Calculated properties

1. CuAg [Pmmn, No. 59]: AM05 volume 14.2 Å³/atom
2. K₂PbHfTe₄ [P2/m, No. 10], under 0.5 GPa pressure: DFT-PBEsol lowest optical phonon at the zone centre (negative if imaginary) 34.94 cm⁻¹
3. Nb2Al [I4/mmm]: PBEsol+DMFT largest lasting moment of a d shell in the paramagnet 0.138 μB, largest instantaneous moment of a d shell 1.748 μB, mass enhancement of the quasiparticles 1.114
4. ordered Ca₀.₂₅Ba₀.₇₅ [Fm3̄m, No. 225]: DFT-r2SCAN bulk modulus 10 GPa